Simulation summary

| Compound | Symmetry | Case | Functional | Surface energy [J/m²] |
|---|---|---|---|---|
| Co$_2$LaB$_2$ | I4/mmm | (001)-oriented surface, alternate slab termination, spin-restricted | DFT (r2SCAN) | 1.7 |